Task: estimate the HSE06 result for YIrO5 [C2/c].
Answer: calculated minimum direct band gap 0.79 eV, bandgap calculated with spin–orbit coupling (SOC) 0.77 eV and calculated smallest direct gap including spin–orbit coupling (SOC) 0.95 eV

Q: What does r2SCAN give for Sc₆GeSi₂S₃ [C2/m]?
A: The unscreened Drude plasma frequency ħω_p is 2.96 eV, the unscreened plasma energy (minimum over polarisation directions) is 2.49 eV, the lowest bulk plasmon energy is 17.70 eV, the solar energy absorption of an opaque layer is 54 %, the light transmittance τ_v of a 10 nm layer is 34 % and the hyperbolic bandwidth is 0.00 eV.